| formula | symmetry | case | functional | remark | result |
|---|---|---|---|---|---|
| Au1 Hf2 Pt1 | - | (001) slab, roughly 13 angstroms thick, using the ordered phase's crystallographic axes, outermost hafnium atoms replaced by titanium | HSE | - | net moment 0.17 μB/atom |
| tetragonal Au4 Pd4 Pt1 | I4/mmm | - | SCAN+rVV10 | - | density of states within about 0.4 eV of the Fermi level 0.903 states/eV per atom |
| rhombohedral La8 P3 Se5 | R-3m | neutral missing Se atom (site 1 of 3), 32-atom host supercell | r²SCAN | - | density of states within about 0.4 eV of the Fermi level 0.470 states/eV per atom |
| rhombohedral ordered BaSe0.5Te0.5 (11-20) surface | R-3m | 19.0 Å thick film | LDA | - | electron affinity 2.83 eV |
| Au2Ag2SnBi | I4mm | neutral Au-on-Bi antisite, 30-atom cell | SG4 | - | density of states within about 0.4 eV of the Fermi level 0.357 states/eV per atom |
| φ-AgIn2 | I4/mcm | Bi substituting for Ag, 1 out of 8 | BEEF-vdW | - | density of states within about 0.4 eV of the Fermi level 0.437 states/eV per atom |
| hexagonal Au1 Pt2 Y3 Zn3 (10-10) surface | P-62m | 18.9 Å thick film | HSE | - | work function 3.21 eV |
| zinc-blende CdTe | F-43m | Pt substituting for Cd, 1 out of 16 | GGA-PBEsol | doubtful | net spin moment of the cell 0.219 μB; largest spin moment on one atom 0.063 μB |
| monoclinic Mg2 N4 Si1 Sn1 | P2_1 | As substituting for N (site 4 of 4), 1 out of 16 | r²SCAN | - | substitution energy 2.42 eV |
| monoclinic Ge4 La1 Pr1 Pt4 Sc2 | C2/m | - | GGA-PBEsol | - | density of states within about 0.4 eV of the Fermi level 0.873 states/eV per atom; spin polarisation near the Fermi level 49.60 %; largest spin moment on one atom 1.948 μB; energy of mixing from LaScPt2Ge2 and PrScPt2Ge2 in the P-3m1 structure 0.910 meV/atom |
| monoclinic Ga1 Ni2 Ru2 Y4 | Cm | - | GGA-PBEsol | - | density of states within about 0.4 eV of the Fermi level 0.745 states/eV per atom; energy of mixing from Y4Ni4Ga and Y4Ru4Ga in the C2/m structure -23.41 meV/atom |
| In2GaAsSb2 | I-4m2 | (100) surface, 11.0 Å film | HISS+SOC | - | computed band gap 1.14 eV |
| monoclinic As1 Be8 P5 Rb2 | P2/m | - | GGA-PBEsol | - | density 3.022 g/cm³; mean distance to the nearest neighbour 2.287 Å; lattice constant a 6.378 Å; lattice constant b 3.683 Å; lattice constant c 11.26 Å; β of the conventional cell 100.9 ° |
| tetragonal Al1 Hf2 Ni9 | P4/mmm | neutral missing Al atom, 48-atom supercell, elemental reference states | r2SCAN+rVV10 | - | defect formation energy 3.83 eV |
| tetragonal Be1 Mg1 P4 Si2 | I-4 | Ga substituting for Si (site 1 of 2), 1 out of 10 | GGA-PBEsol | - | computed gap between filled and empty levels 0.000 eV |
| monoclinic As1 P1 Rh1 | P2_1/c | - | HSE | - | mean distance from Rh to its 7 nearest neighbours 2.455 Å |